Formula  System  Method  Remark  Passivation reaction energy (negative if exothermic) exchanging atoms with H2 molecules (Fermi level at mid-gap of amorphous InGaZnO4) [eV]
W on Ga's site with added H near the interface of amorphous SiO2 on amorphous InGaZnO4 (model 2)  4.0 Å into the amorphous InGaZnO4 from interface 1  HISS  one site in one model; includes a wider rearrangement of the stack; an unsure charge correction; not checked against measurements  -1.20